Computed values

At the r2SCAN (VASP) level, N replacing Se at the I_2 fault, (0001) plane, in CdSe (space group P6₃mc) (charge state -1, relative to its bulk site on the lower-energy side of the polar fault) (remark: not checked against measurements; uncertain by about 0.01 eV from the potential step across the fault) shows a relative energy of the site in a cubic-stacked layer 0.4 Å from the fault centre towards the anion-terminated face of 0.028 eV, a site energy at 3.1 Å from the fault center toward the cation face (cubic stacking) of 0.009 eV, a relative defect energy ΔE at a hexagonal (h) site 4.0 Å from the fault mid-plane towards the anion-polar face of 0.045 eV and a relative defect energy ΔE at a hexagonal (h) site 11.1 Å from the fault mid-plane towards the anion-polar face of 0.051 eV.
At the PBEsol level, a foreign Mn atom on the (111) crystal face of Ir (space group Fm-3m) (unreconstructed stepped (332) slab, type-B close-packed step edge with a triangular microfacet, terraces 12.5 Å across, 8.1 Å of step per Mn impurity, with Mn on an outermost-layer Ir site at the centre of the terrace taken as zero) (remark: not checked against measurements) shows a site energy of the solute embedded in the step edge in place of one iridium atom of -0.40 eV, a site energy E_site of an impurity substituting for an outermost-layer Ir atom at the bottom of the step of 0.13 eV, a site energy of the solute adsorbed at the step, with a bulk reservoir for the extra iridium atom of -0.06 eV and a site energy as a terrace adatom (extra Ir atom referenced to the bulk) of 0.69 eV.